First-principles data

| crystal | space group | case | method | remark | result |
|---|---|---|---|---|---|
| BaSb3 | P21/c | - | GGA-PBEsol | - | G_H 10.31 GPa; Hill-averaged Young's modulus 27.39 GPa; median photon energy of the optical transitions 1.604 eV; ν (Hill average) 0.328; longitudinal sound velocity v_l (polycrystalline) 2.590 km s⁻¹ |
| Zn5STe4 | Imm2 | - | Stillinger-Weber (force field) | - | B_0 69 GPa |
| boron monosulfide (BS) | P63mc | - | BEEF-vdW | - | formation enthalpy 0.51 eV atom⁻¹ |
| CuMgBa | P4/nmm | -2% biaxial strain in the (001) plane | r²SCAN | - | perpendicular strain ε_⊥ along the (001) normal 2.604 % |
| Fe3HoB2 | P6/mmm | - | HISS | doubtful: a reported test of magnetic order or of stability may not show what is said of it | net magnetization 1.64 μ_B/atom |
| InCoMn2N | P4/mmm | +2% biaxial strain in the (001) plane | MN15-L | - | net magnetization 1.55 μ_B/atom |
| MnScSi | Pnma | on the lattice of ScMnGe | HSE | - | net magnetization 0.00 μ_B/atom |
| Y6CdMgSi4 | P4/mmm | - | r²SCAN | - | calculated band gap 0.00 eV |